Simulation summary

BaHfN2 in P4/nmm / a model fitted to full electron-phonon transport (PBEsol, on bands fitted to HSE06's, with spin-orbit coupling) / p-type PF_max (averaged over directions, model fitted to full electron-phonon matrix elements) 6.6 μW/(cm K²)
InGaAl2O6 in C2/c / a model fitted to full electron-phonon transport (PBEsol, on bands fitted to HSE06's) (remark: not converged) / p-type PF_max (averaged over directions, model fitted to full electron-phonon matrix elements) 2.0 μW/(cm K²)
ZrSe3 in P2_1/m, #11 / a model fitted to full electron-phonon transport (PBEsol, on bands fitted to HSE06's, with spin-orbit coupling) / p-type PF_max (averaged over directions, model fitted to full electron-phonon matrix elements) 8.1 μW/(cm K²)
BaZnO2 in P3121 / a model fitted to full electron-phonon transport (PBEsol, on bands fitted to HSE06's, with spin-orbit coupling) / p-type PF_max (averaged over directions, model fitted to full electron-phonon matrix elements) 2.9 μW/(cm K²)
CaIn2P2 in P6_3/mmc, #194 / a model fitted to full electron-phonon transport (PBEsol, on bands fitted to HSE06's) / p-type PF_max (averaged over directions, model fitted to full electron-phonon matrix elements) 8.1 μW/(cm K²) / maximum n-type power factor (direction-averaged, from a model fitted to full matrix elements) 17 μW/(cm K²)
Ag4HfTe4 in I-42m / a model fitted to full electron-phonon transport (PBEsol, on bands fitted to HSE06's, with spin-orbit coupling) / p-type PF_max (averaged over directions, model fitted to full electron-phonon matrix elements) 16 μW/(cm K²)
YAlCO in P6_3mc, #186 / a model fitted to full electron-phonon transport (PBEsol, on bands fitted to HSE06's, with spin-orbit coupling) / p-type PF_max (averaged over directions, model fitted to full electron-phonon matrix elements) 10 μW/(cm K²)
Mg2SnSiN4 in I-42m, #121 / a model fitted to full electron-phonon transport (PBEsol, on bands fitted to HSE06's) / p-type PF_max (averaged over directions, model fitted to full electron-phonon matrix elements) 13 μW/(cm K²)
BaCu2O2 in I4_1/amd, #141 / a model fitted to full electron-phonon transport (PBEsol, on bands fitted to HSE06's, with spin-orbit coupling) / p-type PF_max (averaged over directions, model fitted to full electron-phonon matrix elements) 3.0 μW/(cm K²)
CuAlTeSe in Cc / a model fitted to full electron-phonon transport (PBEsol, on bands fitted to HSE06's, with spin-orbit coupling) (remark: not converged) / p-type PF_max (averaged over directions, model fitted to full electron-phonon matrix elements) 12 μW/(cm K²)
Cs3Ag3As2 in R-3m, #166 / a model fitted to full electron-phonon transport (PBEsol, on bands fitted to HSE06's, with spin-orbit coupling) / p-type PF_max (averaged over directions, model fitted to full electron-phonon matrix elements) 4.1 μW/(cm K²)
Cu2GaAlO4 in P-3m1, #164 / a model fitted to full electron-phonon transport (PBEsol, on bands fitted to HSE06's) / p-type PF_max (averaged over directions, model fitted to full electron-phonon matrix elements) 56 μW/(cm K²)
Cd3Se2S in Cc, #9 / a model fitted to full electron-phonon transport (PBEsol, on bands fitted to HSE06's, with spin-orbit coupling) / p-type PF_max (averaged over directions, model fitted to full electron-phonon matrix elements) 9.8 μW/(cm K²)